First-principles data

| Compound | Functional | Remark | Result |
|---|---|---|---|
| Pm-3m ZrRh3(100) on P-43n Ag3PO4(100) | r2SCAN+rVV10 | this method failed a lab check: work of separation | interfacial work of separation 2.79 J/m^2 |
| Al (111) on Re-terminated ReB2 (0001) | r2SCAN+rVV10 | - | interfacial work of separation 4.57 J/m^2; work of adhesion (limited to the metal's work of cohesion) 2.06 J/m^2; Young–Dupré contact angle 0 deg; separation between the metal and substrate slabs 2.10 Å |
| WSi2 (001) [I4/mmm]/HfO2 (100) [Pca21] interface | r2SCAN+rVV10 | this method failed a lab check: work of separation | interfacial work of separation 1.83 J/m^2 |
| Sb (0001) on Zr-terminated ZrB2 (0001) | r2SCAN+rVV10 | - | interfacial work of separation 1.97 J/m^2; Young–Dupré contact angle 0 deg; separation between the metal and substrate slabs 2.43 Å |
| Pd2B (010) [Pnnm]/OsSi (100) [P213] interface | r2SCAN+rVV10 | this method failed a lab check: work of separation | interfacial work of separation 3.50 J/m^2 |
| Ga2AsP (100) [P-4m2] [zincblende (110)]/Bi2O2Se (103) [I4/mmm] interface | r2SCAN+rVV10 | - | interfacial work of separation 0.79 J/m^2; shortest distance across the interface 1.65 Å; interfacial dipole 0.78 eV |
| AgMg (110) on YSi (010) | r2SCAN+rVV10 | - | interfacial work of separation 1.63 J/m^2; work of adhesion (limited to the metal's work of cohesion) 1.63 J/m^2; Young–Dupré contact angle 60 deg; separation between the metal and substrate slabs 2.58 Å |
| Fm-3m PaN(111) on P6322 Ni3N(10-11) | r2SCAN+rVV10 | - | interfacial work of separation 5.21 J/m^2; shortest distance across the interface 2.22 Å; contact potential difference Φ(PaN) − Φ(Ni3N) -1.37 eV |
| Cr3C (010) [Pnma]/AgCoO2 (0001) [P63/mmc] interface | r2SCAN+rVV10 | this method failed a lab check: work of separation | interfacial work of separation 3.24 J/m^2 |
| CoAl (110) on polar orthorhombic hafnia-type HfO2 (210) | r2SCAN+rVV10 | this method failed a lab check: a work of adhesion's change between two substrates | interfacial work of separation 1.36 J/m^2; work of adhesion (limited to the metal's work of cohesion) 1.36 J/m^2; Young–Dupré contact angle 119 deg |
| PdAs2 (110) [Pa-3]/MnBi (10-10) [P63/mmc] interface | r2SCAN+rVV10 | - | interfacial work of separation 1.46 J/m^2; shortest distance across the interface 2.55 Å; contact potential difference Φ(PdAs2) − Φ(MnBi) 0.42 eV |
| Co (110) [Fm-3m]/PtO2 (010) [Pnnm] interface | r2SCAN+rVV10 | this method failed a lab check: work of separation | interfacial work of separation 3.40 J/m^2 |